Calculated properties

Ca3UO6 (R-3) by a fit to the RPA's screening (on r2SCAN's bands) -> screening wave vector 1.38 Å⁻¹
lanthanum trifluoride (P63/mmc, #194) by a fit to the RPA's screening (on r2SCAN's bands) -> screening wave vector 1.48 Å⁻¹